## gas-phase dissociative electron attachment e⁻ + MoCl3(PMe3) → MoCl2(PMe3) + Cl⁻
r2SCAN-D4//ωB97X-D3(BJ) results
remark: not checked against measurements; a ground state's spin is unsure
minimum energy thermochemically required for the reaction at 0 K: 0.19 eV

## amorphous GaZnO_x (Ga/Zn = 5/1), Ga atom (bonded to 5 O; 3.11 Å from the defect) at an O vacancy holding one H (charge +1; as H on metal; the missing O was bonded to 3 Ga; nearest metals Ga at 2.0 Å, Ga at 2.4 Å, Ga at 2.5 Å, Ga at 3.1 Å and Zn at 3.5 Å)
HSE06 on r2SCAN geometries results
remark: such values missed their lab check; a learned potential made the glass
NQCC C_Q for Ga-71: -21.1 MHz

## hydroxylated m-HfO2(-111) with terminal and bridging OH coverages of 2.3 and 2.3 nm⁻², Mo atom (bonded to O and 4 Cl, and to O of the surface) of intact adsorbed MoOCl4, coverage = 0.76/nm2
PBEsol ΔSCF on r2SCAN+rVV10 geometries results
remark: its lab check passed, but had no case like this; partly dissociated, with a bond stretched by over 18%; its calibration, in a metal, may not carry over; a bond of the surface opens; less sure, as electrons probably drifted into a level that the hole pulls down; functionals disagree widely; less sure for a transition metal in a compound
Mo 3d5/2 core-level binding energy (CLBE, from the surface's pre-adsorption vacuum level, aligned to one measured peak): 237.19 eV

## amorphous GaZnO_x (Ga/Zn = 2/1), O atom (bonded to 3 Ga; 2.58 Å from the defect) at an O vacancy holding two H (charge +2; as one H on metal and a hydroxyl; the missing O was bonded to 3 Ga; nearest metals Ga at 1.6 Å, Ga at 2.0 Å, Ga at 2.3 Å, Zn at 3.1 Å and Ga at 3.2 Å)
r2SCAN results
remark: such values missed their lab check; a learned potential made the glass
NQCC C_Q for ¹⁷O: 5.63 MHz
η_Q: 0.32

## amorphous multicomponent oxide with In, Ga and Zn cations in a mole ratio of 5:1:6, O atom (bonded to 2 In and 2 Zn at 1.97 to 2.18 Å), defect-free, melt-quenched sample 2
r2SCAN results
remark: such values missed their lab check; a learned potential made the glass
NQCC C_Q for ¹⁷O: -1.47 MHz
η_Q: 0.58

## MgCl2 bulk phase (R-3m), etch reaction MgCl2(s) + 2 CH4(g) → Mg(CH3)2(g) + 2 HCl(g)
r2SCAN+rVV10 results
overall energy of reaction per atom etched: 7.40 eV

## diamond cubic elemental silicon (Fd-3m), substitutional nickel impurity, charge -1, spin 1/2, about Cs symmetry, nucleus: Si with 1 Ni at 2.23 Å and 3 Si at 2.31 to 2.40 Å, 2.23 Å from the atom with the most spin
r2SCAN on HSE06 geometries results
remark: not the lowest state that a search found; the ground state is unsure; the isotropic part lacks core polarization
isotropic hyperfine interaction with the ²⁹Si nucleus: 20.7 MHz
²⁹Si anisotropic hyperfine parameter b (with A∥ = a + 2b): 1.91 MHz

## single V atom on S-deficient freestanding monolayer 1H-TaS2, one S atom removed from the top surface
RPBE on rev-vdW-DF2 geometries results
remark: the same calculation in r2SCAN+rVV10 missed its lab check
E_TS − E_free atom for penetration through the sheet: -2.00 eV
energy of the penetration transition state referenced to the adatom on the pristine sheet: 2.63 eV

## CCHOH(a) → CCHO(a) + H(a) on the Ru(0001) facet
harmonic transition-state theory on r2SCAN+rVV10//rev-vdW-DF2 results
remark: the same calculation in rev-vdW-DF2 missed its lab check on barriers
log10 of the forward rate coefficient in s⁻¹ at 200 °C: 6.7
log10 of the forward rate coefficient in s⁻¹ at 300 °C: 7.8
log10 of the forward rate coefficient in s⁻¹ at 400 °C: 8.7
lg(k_rev/s⁻¹) at 300 °C, site-normalised, unit coverages: 4.9

## 4H-carborundum, fluorine replacing carbon neighboring a carbon antisite on the silicon site, 4H polytype, charge +3, Cs symmetry, local vibrational mode: the 2nd highest of 2
r2SCAN results
remark: may lie within the host's longitudinal optical band
kinetic energy distribution (KED) fraction for the C atom in the defect: 0.50
fractional contribution to the mode kinetic energy from one C neighbor 1.53 Å from the defect's C: 0.13
fraction of the mode's kinetic energy on one C atom 1.52 Å from the defect C (larger fraction of 2 such atoms): 0.10
fractional contribution to the mode kinetic energy from the lesser contributor of 2 carbon atoms 1.52 Å from the defect's carbon: 0.09
tilt of the defect C atom's oscillation direction away from the c-axis: 19 degrees

## the reaction CH2* → CH* + H* on Si-terminated TiSi(210) (axes b < c < a)
optB88-vdW//rev-vdW-DF2 results
remark: the same calculation in rev-vdW-DF2 missed its lab check
activation barrier relative to the adsorbed reactant: 1.01 eV

## amorphous InGaZnO4 of low density (5.53 g/cm³), Zn atom (neighbours O at 1.91, 1.92 and 1.98 Å; H at 1.75 Å; nearest metal Zn at 3.09 Å; 1.75 Å from the defect) at interstitial H (charge 0; as H on metal; nearest metals Zn at 1.7 Å, Zn at 1.8 Å, Ga at 3.1 Å, Zn at 3.4 Å and Ga at 3.6 Å)
HSE06 on r2SCAN geometries results
remark: a learned potential made the glass; the structure isn't a minimum in HSE06; this form is never the stable one in HSE06
s-channel spin population in the atom's projector augmented-wave sphere: -0.005 electrons
p-electron spin moment of the atom within its PAW sphere: 0.025 electrons
d component of the site-projected spin magnetisation (PAW sphere): 0.045 electrons